TaCl5 on θ = 0.5 ML O (threefold hollows, 2×1) on W(110), non-dissociative adsorption, θ = 0.88 nm⁻² by rev-vdW-DF2 (remark: at best metastable, as a reacted form is lower in r2SCAN+rVV10) → shortest bond length between an Ta atom of the adsorbate and an O atom of the surface 2.02 Å